- amorphous form of InGaZnO4, O atom (bonded to 1 In, 1 Ga and 1 Zn; 3.91 Å from the defect) at an O vacancy holding one H (charge -1; as H on metal; the missing O was bonded to 2 In and 1 Ga; nearest metals In at 1.9 Å, In at 2.5 Å, Ga at 3.1 Å, Ga at 3.7 Å and Ga at 3.8 Å): r2SCAN (remark: such values missed their lab check; a learned potential made the glass; it may ionize in a larger cell; metals trap two of the electrons, and in HSE06 such forms are almost never as stable as charge +1) electric quadrupole coupling constant C_Q of the O-17 nucleus 4.27 MHz, quadrupole asymmetry parameter η 0.48